DFT results

Crystal, Method, Remark, "Surface reaction energy ΔE, each adsorbate in its own cell [eV]"
elementary step CH3C(O)N* + * → CH2C(O)N* + H* on Cu(111), r2SCAN+rVV10//rev-vdW-DF2, not checked against measurements, 1.08